Simulation summary

With DFT (r2SCAN), we obtain for orthorhombic beryllium silicon nitride (BeSiN$_2$) (Pmc2$_1$) a shear modulus of elasticity of 189.4 GPa and a Young modulus of 450 GPa.

Calculations on trigonal Cu$_5$FeSc$_2$Ga$_3$AlO$_{13}$ (P3m1) with r2SCAN+U yield a shear modulus of elasticity of 54 GPa and a Young modulus of 147 GPa.

Calculations on trigonal MgMnGe$_2$O$_6$ (P$\bar{3}$m1) with r2SCAN+U yield a shear modulus of elasticity of 63 GPa and a Young modulus of 168 GPa.

Calculations on rhombohedral Ti$_5$Si (R32) with DFT (r2SCAN) yield a shear modulus of elasticity of 53 GPa and a Young modulus of 140 GPa.

With r2SCAN+rVV10, we obtain for orthorhombic ordered Hg$_{0.5}$Zn$_{0.5}$S (Pna2$_1$) a shear modulus of elasticity of 23 GPa and a Young modulus of 61 GPa.

Calculations on cubic LaLuMg$_2$ (Fm$\bar{3}$m) with DFT (r2SCAN) yield a shear modulus of elasticity of 24.7 GPa and a Young modulus of 61.2 GPa.

Calculations on trigonal ZrTi$_3$Cr$_2$Mn$_3$Fe$_3$ (P3m1) with DFT (r2SCAN) yield a shear modulus of elasticity of 78 GPa and a Young modulus of 191 GPa.

With r2SCAN+rVV10, we obtain for Li3Sr2CaBi3 (P63/mcm) a shear modulus of elasticity of 28.4 GPa and a Young modulus of 67 GPa.